First-principles data

Calculations on ordered Ba0.75Sr0.25PdTe (C2) with PBE0 (remark: doubtful: it includes the strain energy of another functional's geometry) yield a ΔH_mix relative to BaPdTe (I41md) and SrPdTe (I41md) of 4.045 meV/atom.